DFT results

Ta at the fcc Rh Σ9 (114)[1-10] symmetric tilt GB, substituting for Rh 1.1 Å from the boundary plane, one solute atom per 1.23 nm² by DFT (r2SCAN) (remark: this method missed its lab check) => energy change on moving the solute from a substitutional site in bulk Rh to the segregation site -0.26 eV
substrate-free Hf$_{0.5}$Zr$_{0.5}$O$_{2}$ film with a thickness of 6 cation layers, cut parallel to the (010) plane of the polar Pca21 crystal, polar axis c, Hf and Zr in alternate planes, 1×2 cell, bare by r2SCAN+rVV10 (remark: not checked against measurements; it may have no barrier to the lower form; only metastable; the k-mesh can miss a band edge) => electron affinity (E$_{vac}$ − bulk E$_{C}$), higher-E$_{vac}$ face 3.91 eV, electron affinity (EA) based on the bulk conduction band edge, on the side where the vacuum level is lower 3.12 eV
α-quartz silicon(IV) oxide, Sn-Cu pair (Sn$_\text{Si}$–Cu$_\text{i}$), charge 0, spin 1/2, about C1 symmetry, nucleus: O with 1 Si at 1.59 Å and 1 Sn at 1.97 Å, 1.97 Å from the atom with the most spin by hybrid DFT (HSE06) (remark: this charge is never the stable one) => p-orbital spin population in the atom's PAW sphere 0.112 electrons
(111)-oriented TiN with one NH on every N site of the next growth layer, surface N atom (bonded to 3 Ti, and to Si of the adsorbate; 0.1 Å above the adsorbate-free surface's top heavy atom) beside the adsorbed product of the step N-H* + SiH(NMe2)3 → N-SiH(NMe2)2* + HNMe2, coverage 1.08 per nm² by r2SCAN+rVV10 (remark: an idealized termination; the product may have lower forms) => N-Ti bond length (min) 2.06 angstrom, largest bonded N–Ti distance 2.10 angstrom, surface–adsorbate N–Si bond length 1.71 angstrom
a 4-atom Mg cluster on Mo(110), lowest heaped or upright form by r2SCAN+rVV10 => shortest intracluster Mg–Mg distance 3.06 angstrom, min. distance to a surface molybdenum atom 2.79 angstrom, net Bader charge of the cluster 2.93 e, net Hirshfeld spin moment of the cluster 0.0 μB, cluster/support interaction energy with the isolated cluster kept at its adsorbed geometry (positive for attraction) 6.31 eV
amorphous CaMgSi2O6, one triplet O2 molecule, at one cell's lowest site, centred 2.24 Å from the nearest atom of the undisturbed glass, closest contact O to O 2.48 Å, at rest by r2SCAN+rVV10 (remark: a learned potential made the glass; the search can miss sites where the gas takes an electron or reacts) => highest harmonic frequency from the guest-only partial Hessian 1590 cm-1, 2nd highest harmonic normal-mode frequency of the gas species with the glass network fixed 260 cm-1, 3rd highest guest harmonic frequency in the frozen-host approximation 220 cm-1, rigid-host harmonic frequency ω of guest mode 4 (in descending order of frequency) 150 cm-1, rigid-host harmonic frequency ω of guest mode 5 (in descending order of frequency) 140 cm-1, rigid-host harmonic frequency ω of guest mode 6 (in descending order of frequency) 90 cm-1
unsaturated bond on a Si atom bonded to three O atoms, close to the interface of SiO$_{2}$ on Si$_{0.5}$Ge$_{0.5}$(001) strained to match Si, 3.6 Å into the amorphous SiO2 from interface 2, total charge 0, reaction: Si-H → bare Si + H on a nearby anion by HSE06 + transition-state theory with a kT/h prefactor (remark: one path at one site in one model; this method missed its lab check) => log10 of the zero-point-energy-corrected forward reaction frequency in Hz (s⁻¹) at 125 °C -33.5, log10 of the zero-point-energy-corrected forward reaction frequency in Hz (s⁻¹) at 400 °C -14.3, zero-point-corrected log10 of the reverse reaction rate in s⁻¹ at 125 °C -1.6, zero-point-corrected log10 of the reverse reaction rate in s⁻¹ at 400 °C 4.6
a-GaZnO (Ga:Zn = 5:1), O atom (bonded to 3 Ga; 3.37 Å from the defect) at interstitial H (charge -1; as H on metal; nearest metals Ga at 1.5 Å, Ga at 2.7 Å, Ga at 2.8 Å, Ga at 3.2 Å and Zn at 3.4 Å) by DFT (r2SCAN) (remark: not checked against measurements; a learned potential made the glass; usually not the lowest form at this charge; without the cell's charged background, about 0.2 eV higher per unit of positive charge; with the core hole its sign may differ) => initial-state O 1s core-level shift (CLS) from the mean O binding energy in the defect-free film 0.45 eV, O 1s binding energy shift without final-state effects, relative to the same atom in the absence of the defect 0.08 eV
unfunctionalized Cu$_{2}$O(111), ordered monolayer of the sulfonic acid C6H6O3S (R-SO3H → RSO3* + H*, R = phenyl, H* on a surface anion), 4.84 molecules per nm², 3 per cell by optB88-vdW on rev-vdW-DF2 geometries (remark: this kind of calculation missed its lab check; such changes were mostly too negative; a non-stoichiometric surface may be more stable; not every molecule is bonded to the surface; protons moved, so the layer isn't quite the equation's product; includes a rearrangement of the surface) => coating-induced vacuum level shift without band bending 0.34 eV
the aqueous cleavage of the Zr-O bond of ZrF3-OSi(OH)3 (a cluster model of a silicate of Zr) by water, 3 further explicit waters, in pure water, hydrolysis by PBE0-D3(BJ)/SMD//B3LYP-D4 (remark: this method missed its lab check; the change with temperature is unreliable; the metal has fewer neighbors than in many solids, so may react far more easily than its film; the metal may hold too few waters; ωB97M-V's barriers on metals are below measured ones; forms with a further bridge, which can be much lower, were left out) => log₁₀(k$_{TST}$/s⁻¹) per bond (pure H₂O, 80 °C) 4.1, log₁₀(k$_{TST}$/s⁻¹) per bond (pure H₂O, 160 °C) 5.7
(0001)-oriented β-Si$_{3}$N$_{4}$ with surface concentrations of 6.0 × 10¹⁴ OH/cm² and 6.0 × 10¹⁴ NH/cm², C atom (bonded to 2 H, C and Ga; one of 3 alike) of intact adsorbed GaEt3, coverage 0.67 per nm² by PBEsol ΔSCF on r2SCAN+rVV10 geometries (remark: its lab check passed, but had no case like this; the surface is metastable, as it has a lower form) => C 1s core-level binding energy (CLBE, from the surface's pre-adsorption vacuum level, aligned to one measured peak) 288.70 eV
monoclinic HfO$_{2}$(001) film with Ti$_{3}$AlC(001) top and bottom electrodes, added Nb atom (bonded to 4 O at 1.92 to 2.69 Å and 1 Al at 2.65 Å; 2.2 Å into the monoclinic HfO2(001) from the electrode's outer plane) at Nb on Hf's site (2.2 Å into the monoclinic HfO2(001) from the electrode's outer plane) in a stack by LAK ΔSCF on r2SCAN geometries (remark: atoms' shifts narrowly missed their lab check; one small model of the interface; the stack's own moments are left out; a final state screened by an electron from the metal, up to 1 eV under the poorly screened one; the oxide's binding energies are probably too high) => Nb 3d chemical shift with respect to NbF$_{5}$ vapour (solid's binding energy from the Fermi level, vapour's from the vacuum level) -13.07 eV